[DFT-PBEsol] zinc blende ZnO with Be on 41.7% of the cation sites, stress-free, one quasi-random Zn28Be20O48 cell (remark: not checked against measurements): total energy relative to the wurtzite structure = -11.3 meV per formula unit
[DFT (LDA)] (Ca, Ta) co-doped layered hexagonal GaN with 4.17% Ca and 2.08% Ta on the cation sites, layers held flat, stress-free, one quasi-random Ga45Ca2TaN48 cell (remark: not checked against measurements): total energy relative to the wurtzite structure = 416.8 meV per formula unit
[HSE06 on r2SCAN+rVV10 geometries] rock salt Al0.67Sc0.33N with Gd on 16.7% of the cation sites, stress-free, one quasi-random Al24Sc16Gd8N48 cell (remark: the same calculation in r2SCAN+rVV10 missed its lab check): total energy relative to the wurtzite structure = 160.6 meV per formula unit
[r2SCAN+rVV10] rock salt-type Al0.83Sc0.17N:La (2.08% of cations), stress-free, one quasi-random Al39Sc8LaN48 cell (remark: this method missed its lab check): total energy relative to the wurtzite structure = 273.3 meV per formula unit
[DFT (LDA)] cubic NaCl-structured Al0.75Sc0.25N with anion-site O (12.5% of anion sites) compensated by cation-site vacancies (4.17% of cation sites), stress-free, one quasi-random Al34Sc12N42O6 cell (remark: the same calculation in r2SCAN+rVV10 missed its lab check): total energy relative to the wurtzite structure = 35.5 meV per formula unit
[DFT (LDA)] zinc blende Al0.83Sc0.17N with Y on 16.7% of the cation sites, stress-free, one quasi-random Al32Sc8Y8N48 cell (remark: not checked against measurements): total energy relative to the wurtzite structure = 105.1 meV per formula unit
[r2SCAN+rVV10] rock salt GaN with Y on 50% of the cation sites, stress-free, one quasi-random Ga24Y24N48 cell (remark: this method missed its lab check): total energy relative to the wurtzite structure = 230.5 meV per formula unit
[DFT-PBEsol] Yb-doped layered hexagonal GaN (16.7% of cation sites, layers held flat), stress-free, one quasi-random Ga40Yb8N48 cell (remark: not checked against measurements): total energy relative to the wurtzite structure = 330.1 meV per formula unit
[DFT (LDA)] zinc-blende-type AlN alloyed with Mg and Zr at cation fractions of 8.33% and 8.33%, respectively, stress-free, one quasi-random Al40Mg4Zr4N48 cell (remark: not checked against measurements): total energy relative to the wurtzite structure = 53.2 meV per formula unit
[DFT-PBEsol] vacancy-compensated Zr-doped rocksalt GaN (Zr on 12.5% and vacancies on 4.17% of all cation sites), stress-free, one quasi-random Ga40Zr6N48 cell (remark: the same calculation in r2SCAN+rVV10 missed its lab check): total energy relative to the wurtzite structure = 549.8 meV per formula unit
[DFT-PBEsol] (Zn, Hf) co-doped layered hexagonal GaN with 8.33% Zn and 8.33% Hf on the cation sites, layers held flat, stress-free, one quasi-random Ga40Zn4Hf4N48 cell (remark: not checked against measurements): total energy relative to the wurtzite structure = 344.5 meV per formula unit
[DFT-r2SCAN] rock salt-type Al0.83Sc0.17N:In (16.7% of cations), stress-free, one quasi-random Al32Sc8In8N48 cell (remark: the same calculation in r2SCAN+rVV10 missed its lab check): total energy relative to the wurtzite structure = 354.8 meV per formula unit
[DFT-PBEsol] rock salt Al0.75Sc0.25N with B on 12.5% of the cation sites, stress-free, one quasi-random Al30Sc12B6N48 cell (remark: the same calculation in r2SCAN+rVV10 missed its lab check): total energy relative to the wurtzite structure = 96.1 meV per formula unit
[DFT (LDA)] rock salt-type AlN:Ga (83.3% of cations), stress-free, one quasi-random Ga40Al8N48 cell (remark: the same calculation in r2SCAN+rVV10 missed its lab check): total energy relative to the wurtzite structure = 788.2 meV per formula unit
[DFT-PBEsol] Zn-doped rocksalt Al0.75Sc0.25N with 6.25% cation substitution and charge-compensating vacancies on 2.08% of the nitrogen sites, stress-free, one quasi-random Al33Sc12Zn3N47 cell (remark: the same calculation in r2SCAN+rVV10 missed its lab check): total energy relative to the wurtzite structure = 73.5 meV per formula unit
[r2SCAN+rVV10] rock salt-type Ga0.75Sc0.25N:Lu (8.33% of cations), stress-free, one quasi-random Ga32Sc12Lu4N48 cell (remark: this method missed its lab check): total energy relative to the wurtzite structure = 380.4 meV per formula unit
[DFT-PBEsol] rock salt-type GaN:Sc (25% of cations), stress-free, one quasi-random Ga36Sc12N48 cell (remark: the same calculation in r2SCAN+rVV10 missed its lab check): total energy relative to the wurtzite structure = 433.3 meV per formula unit
[DFT-PBEsol] sphalerite-structure ZnO:Cd (41.7 at.% of cations), stress-free, one quasi-random Zn28Cd20O48 cell (remark: not checked against measurements): total energy relative to the wurtzite structure = 10.1 meV per formula unit
[r2SCAN+rVV10] NaCl-type GaN with magnesium substituting for 4.17% of the cations and oxygen for 4.17% of the anions, stress-free, one quasi-random Ga46Mg2N46O2 cell (remark: this method missed its lab check): total energy relative to the wurtzite structure = 811.1 meV per formula unit
[DFT-r2SCAN] rock salt AlN with Zn on 8.33% of the cation sites and Si on 8.33% of the cation sites, stress-free, one quasi-random Al40Zn4Si4N48 cell (remark: the same calculation in r2SCAN+rVV10 missed its lab check): total energy relative to the wurtzite structure = 423.1 meV per formula unit
[DFT (LDA)] zinc-blende-type AlN alloyed with Zn and Zr at cation fractions of 16.7% and 16.7%, respectively, stress-free, one quasi-random Al32Zn8Zr8N48 cell (remark: not checked against measurements): total energy relative to the wurtzite structure = 34.4 meV per formula unit
[DFT (LDA)] zinc-blende-type GaN alloyed with Ca and Ta at cation fractions of 16.7% and 8.33%, respectively, stress-free, one quasi-random Ga36Ca8Ta4N48 cell (remark: not checked against measurements): total energy relative to the wurtzite structure = 85.0 meV per formula unit
[DFT-PBEsol] sphalerite-structure GaN:Lu (8.33 at.% of cations), stress-free, one quasi-random Ga44Lu4N48 cell (remark: not checked against measurements): total energy relative to the wurtzite structure = 20.2 meV per formula unit
[DFT-PBEsol] layered hexagonal (held flat) AlN with In on 41.7% of the cation sites, stress-free, one quasi-random Al28In20N48 cell (remark: not checked against measurements): total energy relative to the wurtzite structure = 321.3 meV per formula unit
[DFT (LDA)] layer-ordered Sc-substituted GaN (layered hexagonal, no buckling allowed, 50 cation% Sc in total, all in alternate basal planes), stress-free, Ga24Sc24N48 cell (remark: not checked against measurements): total energy relative to the wurtzite structure = 81.2 meV per formula unit
[HSE06 on r2SCAN+rVV10 geometries] zinc blende Al0.75Sc0.25N with Si on 6.25% of the cation sites and compensating vacancies on 2.08% of the cation sites, stress-free, one quasi-random Al32Sc12Si3N48 cell (remark: not checked against measurements): total energy relative to the wurtzite structure = 95.8 meV per formula unit
[DFT-r2SCAN] layered hexagonal (held flat) Al0.83Sc0.17N with Ga on 33.3% of the cation sites, stress-free, one quasi-random Al24Ga16Sc8N48 cell (remark: not checked against measurements): total energy relative to the wurtzite structure = 260.0 meV per formula unit
[DFT-PBEsol] rock salt-type GaN:B (2.08% of cations), stress-free, one quasi-random Ga47BN48 cell (remark: the same calculation in r2SCAN+rVV10 missed its lab check): total energy relative to the wurtzite structure = 855.0 meV per formula unit
[DFT-r2SCAN] zinc blende Al0.67Sc0.33N with Be on 8.33% of the cation sites and O on 8.33% of the anion sites, stress-free, one quasi-random Al28Sc16Be4N44O4 cell (remark: not checked against measurements): total energy relative to the wurtzite structure = 106.9 meV per formula unit
[HSE06 on r2SCAN+rVV10 geometries] Cr-doped layered hexagonal AlN (16.7% of cation sites, layers held flat), stress-free, one quasi-random Al40Cr8N48 cell (remark: not checked against measurements; an electronic state is unsure): total energy relative to the wurtzite structure = 82.4 meV per formula unit
[r2SCAN+rVV10] zinc-blende-type GaN alloyed with Zn and Si at cation fractions of 8.33% and 8.33%, respectively, stress-free, one quasi-random Ga40Zn4Si4N48 cell (remark: not checked against measurements): total energy relative to the wurtzite structure = -14.2 meV per formula unit
[DFT-r2SCAN] NaCl-type AlN with 16.7% Ca and 8.33% Ta substitution on the cation sublattice, stress-free, one quasi-random Al36Ca8Ta4N48 cell (remark: the same calculation in r2SCAN+rVV10 missed its lab check): total energy relative to the wurtzite structure = 301.7 meV per formula unit